First-principles data

Within r2SCAN, Mo3Rh8W [Cm] is found to have a DOS near EF (about ±0.4 eV) of 0.735 states/eV per atom and a mixing enthalpy with respect to Cmcm MoRh2 and Cmcm WRh2 of -0.065 meV/atom. An Y(Yb) center in Cu4PdYb [F-43m] (substituted fraction x = 1/4) was studied in HISS, where its DOS near EF (about ±0.4 eV) equals 0.262 states/eV per atom.